Q: What does DFT (r2SCAN) give for an O atom (bonded to 2 Ga and 1 Zn; 3.03 Å from the defect) at interstitial H (charge -1; as a hydroxyl; nearest metals Zn at 2.6 Å, Zn at 2.6 Å, Zn at 2.6 Å, Zn at 2.7 Å and Zn at 2.7 Å) in amorphous GaZnO_x (Ga/Zn = 2/1) (remark: such values missed their lab check; a learned potential made the glass; metals trap two of the electrons, and in HSE06 such forms are almost never as stable as charge +1; includes a lasting rearrangement of the glass; the sign means little, as η is near 1)?
A: The ¹⁷O QCC (C_Q) is 3.71 MHz and the electric-field-gradient (EFG) asymmetry η is 0.93.

Task: estimate the r²SCAN with HSE06 band edges result for N on O's site in HfO2 (P42/nmc) (remark: an unsure finite-size correction; a charge may not be stable; the host's gap may be too narrow; this method missed its lab check).
Answer: transition level (+5/+4) above E_v 1.73 eV and transition level (+5/+4) below E_c 4.63 eV

Task: estimate the PBE0-D3(BJ) on r²SCAN+rVV10 geometries result for the reaction Si-O + HCl → Si-Cl + H-O of one molecule with one Si-O bond in organosilicate glass (SiCOH) with one methyl group to each Si (modelled as Si22C22O33H66) (mean over 3 typical bonds) (remark: the same calculation in r2SCAN+rVV10 missed its lab check on reaction energies; the glass is a bond-switching model).
Answer: reaction energy ΔE referenced to the isolated molecule and the bare glass, negative if favorable 0.27 eV

Task: estimate the ωB97M-V//ωB97X-D3(BJ) result for the gas-phase dissociation GaMe2(CH2SiMe3)⁻ → GaMe(CH2SiMe3) + CH3⁻ (remark: not checked against measurements; the ion is at best metastable).
Answer: dissociation energy (T = 0 K) 3.16 eV